r²SCAN+rVV10 run on BaPb₂GeCl₈ (P2/m, no. 10) finished: energy separation ΔE to the next valence band = 0.06 eV
r²SCAN run on LiZnP₃O₉ (P2₁2₁2₁, no. 19) finished: energy separation ΔE to the next valence band = 0.00 eV
r²SCAN+rVV10 run on C₆H₈O₆U (P1̄, no. 2) finished: energy separation ΔE to the next valence band = 0.00 eV
r²SCAN+rVV10 run on BaCaPBr (R3m, no. 160) finished: energy separation ΔE to the next valence band = 0.00 eV
r²SCAN+rVV10 run on Ba₂PoF₂ (I4/mmm, no. 139) finished: energy separation ΔE to the next valence band = 0.00 eV
r²SCAN+rVV10 run on C₄H₄BrN₂NaO₃ (C2/c, no. 15) finished: energy separation ΔE to the next valence band = 0.00 eV
r²SCAN run on BaNbVO6 (P3) finished: energy separation ΔE to the next valence band = 0.13 eV
r²SCAN run on CsAtO₃ (R3m, no. 160) finished: energy separation ΔE to the next valence band = 0.46 eV
r²SCAN+rVV10 run on C₈H₄N₈Tl₂ (C2/c, no. 15) finished: energy separation ΔE to the next valence band = 0.00 eV
r²SCAN run on Ba2CuO2F (R-3m) finished: energy separation ΔE to the next valence band = 0.00 eV
r²SCAN+rVV10 run on C₁₄H₁₁N₅ (P1̄, no. 2) finished: energy separation ΔE to the next valence band = 0.08 eV
r²SCAN run on Ca5(HAsO4)2(AsO4)2·4H2O (C2/c) finished: energy separation ΔE to the next valence band = 0.00 eV